Calculated properties

crystal; symmetry; case; theory; remark; result
α-cristobalite SiO2(101) with single silanols (one OH per surface Si) at 4.9 per nm²; -; "reaction O-SbCl2* + H2O + H2O → O-SbCl(OH)* + HCl + H2O (co-reactant's ligand exchange; following O-H* + SbCl3 → O-SbCl2* + HCl; the grafted Sb is bonded to one O of the surface), 1.63 nm² cell"; transition-state theory on ωB97M-V//r²SCAN+rVV10; "r2SCAN+rVV10 missed its lab check on barriers; the products lie above the transition state; the saddle may be that of another motion"; "log k (base 10, s⁻¹) referenced to the adsorbed state, T = 100 °C 2.9; log k (base 10, s⁻¹) referenced to the adsorbed state, T = 200 °C 4.7; log k (base 10, s⁻¹) referenced to the adsorbed state, T = 300 °C 5.9; log k (base 10, s⁻¹) referenced to the adsorbed state, T = 400 °C 6.7"
the reaction CH3CH2CH2* → CH3CHCH2* + H* on Mo/Si-terminated tetragonal MoSi2(110); -; -; rev-vdW-DF2; -; "C-H bond length in the transition state (breaking bond) 2.23 Å; transition-state imaginary-mode wavenumber with immobile slab atoms, sign dropped 661 cm^-1; net atomic Bader charges summed over the adsorbate in the transition state -0.78 e; ZPVE correction to the forward barrier height -0.14 eV"
Ba-substituted rocksalt CaO (1 Ba_Ca per 16-f.u. cell); -; stress-free, space group Im-3m, pseudocubic axes a ≤ b ≤ c; LDA; the same calculation in PBEsol on the r2SCAN+rVV10 structure missed its lab check; "ε∞ along a 3.93; high-frequency dielectric constant along b 3.93; ε∞ (E ∥ c) 3.93"
W(110) with half a monolayer of O adsorbed at three-fold hollows in a (2×1) pattern; -; "N atom (in C2H6N; bonded to 2 C, and to 2 W of the surface) of the adsorbed product of the step Hf(NMe2)4 → Hf(NMe2)3* + NMe2*, coverage 0.88 per nm²"; PBEsol ΔSCF on r²SCAN+rVV10 geometries; "its lab check passed, but had no case like this; the product may have lower forms"; binding energy of the N 1s photoemission line (zero at the Fermi level, calibrated using one measured line) 398.71 eV
first transition state in the aqueous oxidation of the Ge-Ge bond of GeH(OH)2-GeH3 (a cluster model of germanium) by H2O2 with HCl; -; "3 further explicit waters, etchant at 1 mol/L, its parts already together, multistep oxidation; at this point: Ge-O forms and 2 H transfers"; B3LYP-D4/C-PCM; -; "Ge–Ge(leaving group) distance 2.437 Å; magnitude of the imaginary wavenumber 93 cm^-1; bond-forming Ge–O distance 2.011 Å; ∠(incoming group···central atom–leaving group) 101 degrees"
In2O3 (Ia-3) with H on 1.04% of the O sites (4.8×10²⁰ cm⁻³); -; periodic array of neutral dopants, at the undoped r2SCAN lattice; r2SCAN; the same calculation in HSE06 missed its lab check; spin-orbit correction to the optical effective mass m*_opt in a rigid-band model of the pristine host at equal electron density 0.0 %
NH2/NH-terminated β-Si3N4(0001) (6.0 NH2/nm², 6.0 NH/nm²); -; etch step (*N)2(*NH)Si(CH3) + HCl(g) → (*N)2(*NH)SiCl + CH4(g) (HCl replacing CH3), 1.50 nm² cell; transition-state theory on r²SCAN+rVV10; "this method missed its lab check on barriers; a higher saddle may lie on the way; a proton is already shared or passed in the adsorbed state; the saddle may be that of another motion"; "decadic logarithm of the barrier-crossing rate constant in s⁻¹ from the adsorbed state at 25 °C -19.3; decadic logarithm of the barrier-crossing rate constant in s⁻¹ from the adsorbed state at 250 °C -4.8; decadic logarithm of the barrier-crossing rate constant in s⁻¹ from the adsorbed state at 600 °C 2.9"
amorphous InGaZnO_x (In/Ga/Zn molar ratio 2/1/2); -; Zn atom (bonded to 4 O at 1.96 to 2.05 Å), defect-free, quenched sample 7; r2SCAN; "such values missed their lab check; a learned potential made the glass"; "⁶⁷Zn quadrupolar coupling constant C_Q -16.0 MHz; asymmetry parameter η of the electric field gradient tensor 0.63"
α-Al2O3; R-3c, no. 167; Zn-Ga pair (Zn_{Al}–Ga_{Al}), charge +1, spin 1, about C1 symmetry, nucleus: Zn with 6 O at 1.92 to 2.23 Å, part of the defect, 2.23 Å from the atom with the most spin; DD-PBE0 on HSE06 geometries; HSE06, which gave the structure, may spread the hole too far; "zinc-67 nuclear quadrupole coupling constant (NQCC) -17.7 MHz; site spin magnetisation (Voronoi-cell integration) 0.139 electrons"
hexagonal Ru; P6_3/mmc, no. 194; F-S pair (F off-centre on a vacant Ru site and S on Ru's site), 96-site supercell, 2.53 Å apart, on lattice sites 2.71 Å apart, sharing no host neighbours, F beside 3 Ru; r2SCAN; -; "change in relaxation volume upon pair formation -0.1 Å^3; max. displacement of a matrix atom 0.13 Å; QTAIM atomic charge q(F) -0.71 e; minimum F-Ru distance 2.16 Å; off-centre shift of fluorine relative to its lattice site 0.89 Å; QTAIM atomic charge q(S) -0.50 e"
aqueous conversion of [Ba(C10H12N2O8)(H2O)2]²⁻ (roughly dodecahedral, singlet, ligand bound by 2 amine N and 4 carboxyl O) to [Ba(C10H12N2O8)(H2O)3]²⁻ (capped square antiprismatic, singlet, ligand bound by 2 amine N and 4 carboxyl O); -; "balanced by liquid water; ligand, in any protonation state: ethylenediaminetetraacetate"; LC-ωPBE-D3(BJ)/SMD//B3LYP-D4 with no outer waters; not checked against measurements; standard free energy change ΔG° at 25 °C 7.5 kJ/mol
ferroelectric o-phase (Pca21) Hf0.5Zr0.5O2 (001) layer between two grounded Ta-terminated TaN (111) contacts; -; 8 cation planes thick, ordered alloy, rock-salt TaN strained to fit the film, abrupt single-domain model, polarization counted from cubic fluorite, with 1/2 F added for each outermost cation at its top interface, polarized toward the top interface, at the interface that the polarization points toward; r²SCAN+rVV10; "not checked against measurements; an electrode reconstructed; the film reconstructed here"; "interlayer spacing between the last cation layer of the film and the first electrode layer 2.82 Å; rumpling of the electrode's first atomic plane 0.30 Å; area-normalized Bader charge of the adjacent half-electrode 4.01 e/nm²; average net charge on the film's outermost fluorine atoms from Bader analysis -0.82 e; average net charge on the film's outermost oxygen atoms from Bader analysis -1.29 e; signed distance from the film's outermost cation plane to its outermost fluorine atom (outward positive) 0.61 Å"
H diffusion along the Σ5 (310)[001] symmetric tilt grain boundary in fcc Ir; -; -; RPBE; the same calculation in r2SCAN missed its lab check; "activation energy for diffusion along [001] (including any defect formation energy) 0.25 eV; activation energy for diffusion along [1-30] (including any defect formation energy) 0.09 eV; activation energy difference relative to bulk diffusion, along the easiest direction -0.23 eV; lowest grain-boundary diffusion activation energy relative to bulk, including the segregation energy -0.95 eV"
monoclinic HfO2; P2_1/c, no. 14; Zr-Ti pair (Zr_{Hf}–Ti_{Hf}), charge -1, spin 1/2, about C1 symmetry, nucleus: Hf with 7 O at 2.04 to 2.29 Å, 3.22 Å from the atom with the most spin; r²SCAN on HSE06 geometries; "hardly checked against measurements for such a metal; the isotropic part lacks core polarization"; "¹⁷⁷Hf Fermi contact hyperfine interaction 2.82 MHz; dipolar ¹⁷⁷Hf hyperfine coupling constant T (A∥ = a_iso + 2T) 0.15 MHz"
the transition state of the gas-phase ligand exchange GeCl3CH2CH3 + Zn(C2H5)2 → GeCl2(CH2CH3)2 + Zn(C2H5)Cl; -; singlet path; ωB97X-D3(BJ); -; "r(Zn–Cl) for the bond being formed 2.57 Å; Mayer bond order of the forming Zn-Cl bond 0.32"
amorphous oxide of In and Ga in the atomic ratio 1:2; -; Ga atom (bonded to 5 O at 1.88 to 2.06 Å), defect-free, quenched sample 7; r2SCAN; "such values missed their lab check; a learned potential made the glass"; "quadrupole interaction constant C_Q of the ⁷¹Ga nucleus 15.6 MHz; asymmetry parameter η of the electric field gradient tensor 0.56"
otherwise clean Si0.5Ge0.5(001)-(2×1) strained to the Si lattice constant (−2.0%); -; "reaction SnH2* → SnH* + H* (decomposition of an adsorbed fragment; the group's H moves to a surface Ge atom that is bonded to its site) bridging neighbouring atoms of two dimers in one row (Si and Si), 2.36 nm² cell"; HSE06-D3(BJ)//r²SCAN+rVV10; "not checked against measurements; one random arrangement of the alloy"; best-site reaction energy to the product, among the sites sampled -0.51 eV
fully OH-functionalized Si(111), one OH per top-layer atom; -; "Br atom (no bond to the surface; accepting 3 H bonds from O) of reacted HBr (split into Br (with no bond to the surface) and H (on O)), coverage 0.87 per nm²"; r²SCAN+rVV10; "an idealized termination; other products may be lower"; "shortest H-bond length H···A (accepted from O) 1.86 Å; height along the surface normal, measured from the adsorbate-free slab's topmost heavy atom 1.7 Å"
cubic Mo3Si; Pm-3n, no. 223; Ti diffusing interstitially; r2SCAN; -; "QTAIM (Bader) net atomic charge of Ti at the saddle point 0.79 e; m_Ti at the TS 0 Bohr magnetons; relaxation volume ΔV_rel at the transition state 23.4 Å^3; shortest Ti-Mo interatomic distance at the saddle point 2.17 Å; shortest Ti-Si interatomic distance at the saddle point 2.27 Å"
the reaction TaCl5* → TaCl4* + Cl* on Si-terminated TaSi2(10-12) precovered with 6.5 CH3 per nm²; -; 1.53 nm² cell; harmonic transition-state theory on rev-vdW-DF2; "this method missed its lab check on clean surfaces' barriers; the surface itself rearranges; the layer rearranges into a higher form than its reference, and a lower one may exist; getting through the layer probably has a higher barrier; no saddle, and the path may rise further; may be too fast, as any rise to the separated fragments isn't counted"; "log10 k_fwd (s⁻¹) at 200 °C 2.9; log10 k_fwd (s⁻¹) at 300 °C 4.1; log10 k_fwd (s⁻¹) at 400 °C 5.0; log10 of the reactive sticking coefficient at 300 °C, neglecting site blocking by the layer -7.4"
the reaction 5 MoCl4(g) + 29/3 SiH3CH3(g) → Mo5Si3(s) + 20/3 SiCl3CH3(g) + 13 H2(g) + 3 CH4(g); -; -; r²SCAN+rVV10//rev-vdW-DF2; this method missed its lab check, putting depositions too far uphill; "E_elec(products) − E_elec(reactants) -18.78 eV; ΔrG at 200 °C, pi = 1 bar for every gas -21.52 eV; ΔrG at 300 °C, pi = 1 bar for every gas -22.05 eV; ΔrG at 400 °C, pi = 1 bar for every gas -22.60 eV"
Rh(CH2CHCH2)3 adsorbed on Rh(211) precovered with 11.2 H per nm²; -; 1.78 nm² cell; optB88-vdW//rev-vdW-DF2; "the same calculation in rev-vdW-DF2 missed its lab check on clean surfaces; an adsorbed state may be short-lived; it may split as it lands"; ΔE_ads relative to the clean surface (positive = weaker adsorption) 1.94 eV
interstitial H in non-crystalline In-W oxide of metal ratio In:W = 5:1; -; 165-atom sample no. 4; HSE06 (relaxed in HSE06) + transition-state theory with r²SCAN prefactors; "a learned potential made the glass; the activation energy is too high, to judge by measurements on In-Ga-Zn oxides"; "Ea of defect diffusion in charge state +1, 100–400 °C 1.30 eV; log10 of the diffusion pre-exponential factor D0 in cm²/s, charge state +1, 100 to 400 °C -1.5"
amorphous InGaZnO_x (In/Ga/Zn molar ratio 1/1/4); -; "In atom (bonded to 6 O; 2.91 Å from the defect) at interstitial H (charge +1; as a hydroxyl; nearest metals Zn at 2.4 Å, Zn at 2.4 Å, Zn at 2.4 Å, Zn at 2.6 Å and In at 2.7 Å)"; r2SCAN; "not checked against measurements; a learned potential made the glass; includes a lasting rearrangement of the glass; without the cell's charged background, about 0.2 eV higher per unit of positive charge; with the core hole its sign may differ"; "initial-state ΔBE(In 1s) vs. the In mean in the defect-free film -0.13 eV; initial-state In 1s core-level binding energy shift relative to the same atom in the defect-free structure 0.07 eV"
amorphous In-Ga-Zn oxide (In:Ga:Zn = 2:3:1); -; "In atom (bonded to 5 O; 3.18 Å from the defect) at interstitial H (charge -1; as H on metal; nearest metals In at 1.8 Å, In at 2.1 Å, Ga at 2.7 Å, Ga at 2.8 Å and In at 3.2 Å)"; LAK on r²SCAN geometries; "such values missed their lab check, which had only other elements; a learned potential made the glass; the structure isn't a minimum in HSE06; usually not the lowest form at this charge; includes a lasting rearrangement of the glass"; nuclear quadrupole interaction constant C_Q(¹¹⁵In) 253 MHz
amorphous In-Ga oxide (In:Ga = 2:1); -; "In atom (bonded to 6 O; 3.24 Å from the defect) at an O vacancy holding one H (charge +1; as H on metal; the missing O was bonded to 2 In and 1 Ga; nearest metals In at 1.9 Å, Ga at 2.0 Å, In at 2.5 Å, In at 3.4 Å and In at 3.4 Å)"; r2SCAN; "not checked against measurements; a learned potential made the glass; without the cell's charged background, about 0.2 eV higher per unit of positive charge; with the core hole its sign may differ"; "initial-state ΔBE(In 1s) vs. the In mean in the defect-free film -0.18 eV; initial-state In 1s core-level binding energy shift relative to the same atom in the defect-free structure 0.10 eV"
OH-terminated amorphous InGaZnO4 (6.9 OH nm⁻²); -; "band of the skeletal bend at C bonded to three C and N (mixed with the skeletal bend at SiH2 bonded to N and O; the 3rd highest in wavenumber of 3 such; one mode per cell) at the reacting site before the step O-SiH2(NHtBu)* + H2O → O-SiH2(OH)* + tBuNH2 (earlier: SiH2(NHtBu)2 binds at O-H and loses NHtBu as tBuNH2), 1.2 nm² cell"; PBEsol; "not checked against measurements; one small patch, and a learned potential made the glass; rough, from few k-points"; in-plane IR intensity per cell (x + y) 13 km/mol
W vacancy near the interface of amorphous HfO2 on monolayer WSe2; -; 3.2 Å into the monolayer WSe2 from interface 2, at a site bonded to 6 Se; HSE06+D3(BJ); "one site in one model; the carrier is trapped on other atoms nearby; this method missed its lab check"; effective electron correlation energy, U_eff, of the defect in charge state 0 0.35 eV
gaseous RuO2Br; -; name: bromodioxoruthenium; B2GP-PLYP-D3(BJ)//ωB97X-D3(BJ); "not checked against measurements; this method's vertical and adiabatic electronic energies are in an impossible order, so at least one is poor"; vertical IP 9.99 eV
HfO2 in the tetragonal P42/nmc phase with 3.12% barium and 3.12% tungsten substitution on the cation sublattice; -; stress-free, one quasi-random Hf30BaWO64 cell; LDA; "not checked against measurements; the tetragonal cell is distorted, and is tetragonal only on average"; average high-frequency dielectric constant ε∞ 5.27
bcc-Mo Σ5 (001) twist grain boundary containing Zn; -; substituting for Mo, 1.01 solute atoms per nm²; r2SCAN; -; "shortest Zn–Mo interatomic distance 2.56 Å; Q_Bader of solute Zn -0.34 e; expansion normal to the boundary relative to the clean boundary -0.01 Å"
reconstructed hydroxylated (0001) surface of hexagonal La2O3, carrying OH groups, following adsorption of 5.0 HF per nm²; -; 1.20 nm² cell; r²SCAN+rVV10; "a rebuilt layer, which a real surface needn't reach; from a provisional projection"; "baseline mean ICOHP per surviving La–O back bond, prior to modification, surface La that goes on to bond 1 added H -3.32 eV; final-state average ICOHP of the unbroken back bonds to O of surface La atoms having 1 added H neighbors -3.00 eV"